DFT results

Within PBEsol, Ba5Ti4O13 (Ruddlesden-Popper) (stress-free, space group Fmm2, the ideal Ruddlesden-Popper cell's axes a ≤ b, single domain at 0 K and fixed strain) (remark: the same calculation in r2SCAN+rVV10 missed its lab check; functionals disagree over twofold along one direction; the cell is polar, so this may be a frozen ferroelectric's response) is found to have a static κ along the a axis of 53.8, a static dielectric tensor component εbb of 53.8 and a static dielectric constant along c of 51.0.